DFT results

| Formula | Case | Functional | Remark | Quadrupole coupling eQVzz/h of ⁹¹Zr [MHz] |
|---|---|---|---|---|
| monoclinic ZrO$_{2}$ | defect pair of Cl on the O site and Y on the Zr site, charge -1, spin 1/2, on the O site with 3 Zr at a mean 2.09 Å, about C1 symmetry, nucleus: Zr with 7 O at 2.06 to 2.29 Å, 3.11 Å from the atom with the most spin | PBEsol on HSE06 geometries | not checked against measurements; the sign means little, as η is near 1 | 8.54 |